DFT results

We ran r2SCAN+U+rVV10 on MoAg2CsCl8 [No. 2] and found that its net magnetization is 0.1 μB per atom.